Crystal, Symmetry, Case, Functional, Remark, Result
tetragonal lead titanate, -, C(Ti), r²SCAN with HSE06 band edges, -, zero-phonon transition energy for electron capture by the q = +2 defect 2.64 eV; relaxation energy for electron capture in charge state +2 1.02 eV; mean energy of the phonons coupled to electron capture by a center of charge +2 50 meV; lower bound on the electron–phonon coupling strength (Huang–Rhys S) for electron capture at defect charge +2 20.2; classical energy barrier to non-radiative electron capture by the defect in charge state +2 0.65 eV; full width at half maximum of the emission band at 300 K for electron capture at charge +2 0.62 eV
β-silicon nitride, -, Na(Si), r²SCAN with HSE06 band edges, an unsure finite-size correction, zero-phonon transition energy for electron capture by the q = -2 defect 3.16 eV; relaxation energy for electron capture in charge state -2 1.09 eV; full width at half maximum of the emission band at 300 K for electron capture at charge -2 0.75 eV
alpha-alumina, -, Gd(Al), DD-RSH-CAM, a charge may not be stable; the carriers may be the host's own, zero-phonon transition energy for electron capture by the q = +1 defect 8.18 eV; relaxation energy for electron capture in charge state +1 2.00 eV; mean energy of the phonons coupled to electron capture by a center of charge +1 78 meV; lower bound on the electron–phonon coupling strength (Huang–Rhys S) for electron capture at defect charge +1 25.8; classical energy barrier to non-radiative electron capture by the defect in charge state +1 4.78 eV; emission maximum assuming radiative electron capture by a center of charge +1 6.18 eV
zirconia (ZrO2), P42/nmc, Ni(i), HSE06, a lower state may be missing; this method missed its lab check on levels, "zero-phonon line energy E_ZPL for capture of a hole by the defect with charge +1 3.66 eV; relaxation energy E_rel (hole capture, initial charge +1) 1.40 eV; average phonon energy ⟨ħω⟩ for hole trapping at a defect of charge +1 54 meV; HR factor S, lower limit (h⁺ capture, charge state +1) 26.1; classical barrier height E_b for nonradiative h⁺ capture at q = +1 0.90 eV; emission peak energy for radiative hole capture in charge state +1 2.25 eV"
cubic dysprosium oxide, -, B(O), DD-RSH-CAM, an unsure finite-size correction, zero-phonon transition energy for electron capture by the q = +5 defect 3.48 eV; relaxation energy for electron capture in charge state +5 1.02 eV; mean energy of the phonons coupled to electron capture by a center of charge +5 47 meV; lower bound on the electron–phonon coupling strength (Huang–Rhys S) for electron capture at defect charge +5 21.7; classical energy barrier to non-radiative electron capture by the defect in charge state +5 1.49 eV; emission maximum assuming radiative electron capture by a center of charge +5 2.47 eV
boron nitride (BN), F-43m, Cr(i), r²SCAN with HSE06 band edges, a lower state may be missing, "zero-phonon line energy E_ZPL for capture of a hole by the defect with charge 0 3.04 eV; relaxation energy E_rel (hole capture, initial charge 0) 0.61 eV; average phonon energy ⟨ħω⟩ for hole trapping at a defect of charge 0 132 meV; HR factor S, lower limit (h⁺ capture, charge state 0) 4.6; classical barrier height E_b for nonradiative h⁺ capture at q = 0 2.42 eV; emission bandwidth at 300 K for hole capture by a center of charge 0 0.67 eV"
2H-molybdenum disulfide, -, Pd(Mo), r²SCAN+rVV10 with HSE06 band edges, a lower state may be missing, zero-phonon transition energy for electron capture by the q = 0 defect 0.78 eV; relaxation energy for electron capture in charge state 0 0.12 eV; mean energy of the phonons coupled to electron capture by a center of charge 0 26 meV; lower bound on the electron–phonon coupling strength (Huang–Rhys S) for electron capture at defect charge 0 4.5; classical energy barrier to non-radiative electron capture by the defect in charge state 0 0.95 eV; full width at half maximum of the emission band at 300 K for electron capture at charge 0 0.19 eV
ZnTe, F-43m, Si on Te's site, r²SCAN+rVV10 with HSE06 band edges, -, zero-phonon transition energy for electron capture by the q = -1 defect 1.18 eV; relaxation energy for electron capture in charge state -1 0.23 eV; mean energy of the phonons coupled to electron capture by a center of charge -1 26 meV; lower bound on the electron–phonon coupling strength (Huang–Rhys S) for electron capture at defect charge -1 8.9; classical energy barrier to non-radiative electron capture by the defect in charge state -1 0.97 eV; full width at half maximum of the emission band at 300 K for electron capture at charge -1 0.27 eV
Al7BN8, Cm, "Zr(B), alloy with ordered site occupancies", r²SCAN with HSE06 band edges, this method missed its lab check on levels, "zero-phonon line energy E_ZPL for capture of a hole by the defect with charge 0 4.24 eV; relaxation energy E_rel (hole capture, initial charge 0) 0.82 eV; average phonon energy ⟨ħω⟩ for hole trapping at a defect of charge 0 80 meV; HR factor S, lower limit (h⁺ capture, charge state 0) 10.3; classical barrier height E_b for nonradiative h⁺ capture at q = 0 3.58 eV; emission bandwidth at 300 K for hole capture by a center of charge 0 0.63 eV"
Ta3N5, Cmcm, "Mo on Ta's site, on the 8f site with 6 N neighbours at a mean 2.09 Å", HSE06, -, "zero-phonon line energy E_ZPL for capture of a hole by the defect with charge 0 1.67 eV; relaxation energy E_rel (hole capture, initial charge 0) 0.63 eV; average phonon energy ⟨ħω⟩ for hole trapping at a defect of charge 0 69 meV; HR factor S, lower limit (h⁺ capture, charge state 0) 9.1; classical barrier height E_b for nonradiative h⁺ capture at q = 0 0.42 eV; emission peak energy for radiative hole capture in charge state 0 1.03 eV"
HfZrO4, P-1, "Er on Zr's site, an ordered alloy", r²SCAN with HSE06 band edges + a polaron self-interaction correction, a charge may not be stable; this method missed its lab check on levels, zero-phonon transition energy for electron capture by the q = 0 defect 4.58 eV; relaxation energy for electron capture in charge state 0 1.04 eV; mean energy of the phonons coupled to electron capture by a center of charge 0 49 meV; lower bound on the electron–phonon coupling strength (Huang–Rhys S) for electron capture at defect charge 0 21.4; classical energy barrier to non-radiative electron capture by the defect in charge state 0 3.03 eV; full width at half maximum of the emission band at 300 K for electron capture at charge 0 0.62 eV
zincblende boron phosphide, -, W(B), r²SCAN with HSE06 band edges, -, zero-phonon transition energy for electron capture by the q = +1 defect 1.07 eV; relaxation energy for electron capture in charge state +1 0.09 eV; mean energy of the phonons coupled to electron capture by a center of charge +1 67 meV; lower bound on the electron–phonon coupling strength (Huang–Rhys S) for electron capture at defect charge +1 1.3; classical energy barrier to non-radiative electron capture by the defect in charge state +1 2.79 eV; full width at half maximum of the emission band at 300 K for electron capture at charge +1 0.19 eV